First-principles data

According to r²SCAN, B2Ni2Y (No. 15) has a D_calc of 6.30 g/cm³, a signed distance to the hull of all other phases (positive above) of -39 meV per atom, a cohesion energy of 5.76 eV/atom and a density of states at the Fermi level of 0.44 per eV per atom.
At the r²SCAN level, NaPd2H2 (R-3m) shows a D_calc of 6.73 g/cm³, a signed distance to the hull of all other phases (positive above) of 85 meV per atom, a cohesion energy of 2.94 eV/atom and a density of states at the Fermi level of 0.22 per eV per atom.
According to r²SCAN, AlEuGa (No. 194) has a D_calc of 5.70 g/cm³, a signed distance to the hull of all other phases (positive above) of 32 meV per atom, a cohesion energy of 3.38 eV/atom and a density of states at the Fermi level of 0.85 per eV per atom.
At the r²SCAN level, Na2Pt2In (C2/c) shows a D_calc of 8.26 g/cm³, a cohesion energy of 3.57 eV/atom and a density of states at the Fermi level of 0.34 per eV per atom.
At the r²SCAN level, BC2Lu (No. 55) shows a D_calc of 9.04 g/cm³, a signed distance to the hull of all other phases (positive above) of 283 meV per atom, a cohesion energy of 6.64 eV/atom and a density of states at the Fermi level of 0.17 per eV per atom.
According to r²SCAN, La2O2(CN2) (C2/m) has a D_calc of 5.49 g/cm³ and a cohesion energy of 6.66 eV/atom.
At the r2SCAN+rVV10 level, KN4O2Re3 (No. 8) shows a D_calc of 8.09 g/cm³, a signed distance to the hull of all other phases (positive above) of 0 meV per atom and a cohesion energy of 5.74 eV/atom.
At the r2SCAN+U level, He2CoFeF6 (P4/mmm) shows a D_calc of 3.48 g/cm³ and a signed distance to the hull of all other phases (positive above) of 23 meV per atom.
According to r2SCAN+rVV10, Li4GeO4 (C2) has a D_calc of 3.17 g/cm³, a signed distance to the hull of all other phases (positive above) of 48 meV per atom and a cohesion energy of 4.57 eV/atom.
Experimentally, Ag2Te (P21/c) has a cohesive energy of 2.82 eV per atom (heats of formation). Experimentally, Ag2Te (hessite, P21/c) has a density of 8.5 g/cm³. According to PBE, Ag2Te (silver(I) telluride) (No. 19) has a D_calc of 8.01 g/cm³, a signed distance to the hull of all other phases (positive above) of 2 meV per atom, a cohesion energy of 2.55 eV/atom and a density of states at the Fermi level of 0.01 per eV per atom.
At the r²SCAN level, CuGa2LiSe4 (No. 82) shows a D_calc of 4.87 g/cm³, a signed distance to the hull of all other phases (positive above) of 5 meV per atom and a cohesion energy of 3.47 eV/atom.
At the r2SCAN+rVV10 level, BCl2CsO3Zn2 (No. 155) shows a D_calc of 3.20 g/cm³, a signed distance to the hull of all other phases (positive above) of 39 meV per atom and a cohesion energy of 4.47 eV/atom.